First-principles data

At the one-shot HSE06 on r2SCAN+rVV10 orbitals and geometries level, a free-standing (100) film of 6 cation layers cut from polar orthorhombic (Pca21) HfO2 (polar axis c, at +1.5% biaxial strain, bare) (remark: not checked against measurements; it may have no barrier to the lower form; only metastable; the k-mesh can miss a band edge) shows an electron affinity from the bulk CBM, averaged over both surfaces of 2.59 eV.
At the transition-state theory on optB88-vdW//r2SCAN+rVV10 level, the reaction O-H* + HfCp(NMe2)3 → O-Hf(C5H5)(NMe2)2* + HNMe2 (HfCp(NMe2)3 = (cyclopentadienyl)tris(dimethylamido)hafnium) at a full inhibitor layer of butyltrihydroxysilane (bound by Si(nBu)(OH)3 + H* → SiC4H11O2* + H2O; 2.8 per nm²), less one molecule per cell, on amorphous SiO₂ film surface with an areal OH density of 4.1/nm² (1.45 nm² slab cell, gas phase at 10 Pa) (remark: not checked against measurements; one patch of a glass that a learned potential made; the slab has a lower form; with estimated vibrations) shows a lg(r_net / s⁻¹) per site, competing pathways excluded, T = 150 °C of 4.1, a lg(r_net / s⁻¹) per site, competing pathways excluded, T = 250 °C of 4.1 and a lg(r_net / s⁻¹) per site, competing pathways excluded, T = 350 °C of 4.0.
At the r²SCAN level, Mg_In at the (101̄0) IDB* inversion domain boundary in indium mononitride (InN) (No. 186) (charge state -1) (remark: not checked against measurements) shows a ΔE_seg (site adjacent to the fault plane, nearest position, negative = segregation favored) of -0.060 eV.
At the r2SCAN with semicore states level, an O atom (bonded to 2 Ga and 1 Zn at 1.81 to 1.95 Å) in amorphous phase of In-Ga-Zn-O with 4:1:1 cation stoichiometry (sample 2, generated by quenching, no defect introduced) (remark: such values missed their lab check; a learned potential made the glass) shows a NQCC C_Q for ¹⁷O of 5.37 MHz.
According to r²SCAN, substitutional N on the O site in amorphous Ga-Zn-O (Ga:Zn = 1:1) (O site originally coordinated by two Ga at 1.84 and 1.89 Å and one Zn at 1.91 Å) (remark: a learned potential made the glass; not checked against measurements, and a related check on crystals missed; a single hole may be bound too weakly; one site in one model) has a correlation energy U including structural relaxation of 0.71 eV.
At the scalar-relativistic r2SCAN level, an isolated neutral Se–Os atom pair (μ < 0 if Os is δ−, lowest-energy electronic solution found) shows a μ(R = 0.8 Å) of -2.51 D, a μ(R = 0.9 Å) of -1.72 D, a μ(R = 1 Å) of -0.87 D, a μ(R = 1.1 Å) of -1.91 D, a μ(R = 1.2 Å) of -1.71 D and a μ(R = 1.3 Å) of -1.13 D.
At the r2SCAN+rVV10 level, wurtzite GaN doped with 16.7% Sc on the cation sites (zero external stress, random alloy modelled by one Ga₄₀Sc₈N₄₈ SQS) (remark: this method missed its lab check) shows a high-frequency dielectric constant perpendicular to the c axis of 5.59 and an ε_zz^∞ (z ∥ c) of 5.75.
According to optB88-vdW//rev-vdW-DF2, CHCOH adsorbed on Co(0001) (remark: the same calculation in rev-vdW-DF2 missed its lab check) has an adsorption energy (negative values indicate binding) of -3.17 eV and a formation energy relative to CH₄(g), H₂O(g) and H₂(g) of 2.26 eV.
According to RPBE ΔSCF on r2SCAN+rVV10 geometries, a surface Ru atom (bonded to 9 Ru, and to As of the adsorbate; 1.2 Å below the adsorbate-free surface's top heavy atom) beside intact adsorbed AsH3 on Ru(0001) slab with an ordered (2×2) overlayer of O adatoms in threefold hcp positions (¼ monolayer) (adsorbate coverage of 0.99 per nm²) (remark: its lab check passed, but had no case like this; at best metastable, as a reacted form is lower) has a Ru 3d5/2 BE (vs. E_F, one-point calibration to experiment) of 279.66 eV and a binding energy offset of the ruthenium 3d5/2 photoemission peak from the substrate's own peak of -0.34 eV.
At the HSE06 on r2SCAN geometries level, an O atom (bonded to 1 In, 1 Ga and 1 Zn; 3.37 Å from the defect) at an O vacancy (charge 0; the missing O was bonded to 1 In and 3 Zn; nearest metals Zn at 1.8 Å, In at 1.9 Å, Zn at 2.3 Å and Zn at 2.7 Å) in low-density non-crystalline InGaZnO₄ (mass density 5.24 g/cm³) (remark: such values missed their lab check; a learned potential made the glass) shows a NQCC C_Q for ¹⁷O of 5.59 MHz.
According to GGA-PBEsol, the band of the wag of SiH2 bonded to Cl and Ge (one mode per cell) at the reacting site after the step SiH2Cl2(g) → SiH2Cl* + Cl* (at neighbouring atoms of two dimers in one row (bare Ge and bare Ge)) on otherwise H-covered Si(001)-2×1 (2.4 nm² cell) (remark: not checked against measurements; the product may have lower forms) has an IR intensity per cell from the dynamic dipole normal to the surface of 80 km/mol.
According to optB88-vdW//rev-vdW-DF2, SiH₂CH₃ adsorbed on Si-terminated TiSi₂(111) (Strukturbericht C54) (remark: the same calculation in rev-vdW-DF2 missed its lab check) has a formation energy relative to CH₄(g), SiH₄(g) and H₂(g) of -0.25 eV.
According to transition-state theory on rev-vdW-DF2//r2SCAN+rVV10, the reaction MoCp2H2 → MoH(C5H5)2* + H* (MoCp2H2 = bis(cyclopentadienyl)dihydridomolybdenum) at a full inhibitor layer of acetic acid (bound by AcOH → C2H3O* + O* + ½ H2; 3.9 per nm²) on bare Mo(110) (1.54 nm² cell, gas at 10 Pa) (remark: not checked against measurements; a higher saddle may lie on the way; a spectator ligand has slipped on or left its metal; with estimated vibrations) has an activation energy for reaction out of the adsorbed state from the Arrhenius equation at 250 °C of 0.19 eV, a log10[k(250 °C)/s⁻¹] for the adsorbed precursor state reacting of 11.3, a log10 of the back-reaction rate constant in s⁻¹ at 250 °C of 8.9 and a log10 of the probability of reaction per gas-surface collision at 250 °C of -5.9.
According to HSE06 at r2SCAN's lattice, a Si-on-N antisite neighboring a H interstitial in β-trisilicon tetranitride (No. 176) (charge 0, C1 but nearly Cs symmetry, local vibrational mode: the 2nd highest of 2, a bend or wag of H across its bond to Si, in a phonon gap) (remark: its lab check passed, but had no case like this) has a harmonic vibrational frequency of 801 cm⁻¹.
At the LAK on r2SCAN geometries level, an O atom (bonded to 3 In; 2.89 Å from the defect) at interstitial H (charge -1; as H on metal; nearest metals In at 1.8 Å, In at 1.9 Å, In at 2.8 Å, In at 2.9 Å and In at 3.5 Å) in amorphous-phase In₂O₃ (remark: such values missed their lab check; a learned potential made the glass; usually not the lowest form at this charge; the sign means little, as η is near 1) shows a NQCC C_Q for ¹⁷O of -3.70 MHz.
At the r2SCAN on r2SCAN+rVV10 geometries level, the reaction P=O + HF → P(F)-OH of one molecule with one P=O bond in BPSG dielectric containing three boron and two phosphorus atoms per 14 silicon atoms (represented by Si₂₈B₆P₄O₇₅) (at an individual P=O group chosen for a low-lying transition state, bond distance 1.45 Å, target P bearing 4 O, the group's O linked to 1 P) (remark: not checked against measurements; the glass is a bond-switching model) shows a pre-reaction complex (PRC) formation energy from the free gas molecule and the empty glass host of -0.55 eV.